DFT-PBEsol gives Pb3CdS4 (Pm-3m) a volume per atom of 24 Å3/atom. MVS predicts that a sheet of NbReS4 (P-1) (2 layers) has a CBM depth below vacuum of 6.1 eV. DFT-r2SCAN gives Mo substituting for Ti in tetragonal Ti<sub>2</sub>ZrHfN<sub>4</sub> (P4/mmm, tetragonal) (site fraction 1/8) (remark: doubtful) a ΔE<sub>sub</sub> of 3.1 eV. DFT (LDA) gives the (100) surface plane of monoclinic Nb<sub>2</sub>Te<sub>3</sub> (C2/m, monoclinic) (d<sub>slab</sub> = 6.2 Å) an average DOS within approximately ±0.2 eV of the Fermi level of 0.550 states/eV per atom.